Formula & Symmetry & Theory & Spin-wave bandwidth (total-energy mapping method) [meV] & θ$_{CW}$ (fit to energies of magnetic configurations) [K] & T$_{C}$^MFA (total-energy mapping) [K] & Spin wave stiffness coefficient from exchange constants fitted to spin configurations [meV Å²] \\
\hline
CrOF3 & P41 & r2SCAN+U fit to orders & 22 & 22 & 22 & 31 \\